Simulation summary

crystal & symmetry & theory & remark & energy of mixing from TiO2 and TiS2 in the P42/mnm structure [meV/atom] \\
\hline
Ti2SO3 & Amm2 & PBEsol & doubtful: the cell and its end members may not have kept one structure & 100.1 \\